Computed values

DFT-r2SCAN run on Hf2TeSe in P-6m2, No. 187, (0001) surface finished: surface energy σ = 1.20 J/m^2
DFT-r2SCAN run on CuFeCr4S8 in F-43m, (111) surface (remark: may be polar) finished: surface energy σ = 0.95 J/m^2
DFT-r2SCAN run on RaSiF6 in F-43m, No. 216, (331) surface finished: surface energy σ = 0.35 J/m^2
DFT-r2SCAN run on Mn2Ir2Al in I4/mmm, No. 139, (001) surface finished: surface energy σ = 1.34 J/m^2